DFT results

the gas-phase dissociative ionization e⁻ + GeH(NH2) → Ge(NH2) + H⁺ + 2 e⁻ | r2SCAN-D4//ωB97X-D3(BJ) (remark: not checked against measurements) | 0 K thermochemical limit for the reaction 16.46 eV